Cl₄CoLi₂ (Cmmm), +1.6% uniaxial strain along [100] by PBE (remark: without LO-TO splitting) => highest zone-center phonon 341 cm⁻¹
rock salt PbSe by PBEsol (remark: without LO-TO splitting) => highest zone-center phonon 50 cm⁻¹; vs experimental value: zone-centre TO phonon = 44 cm⁻¹ (NaCl type, 77 K)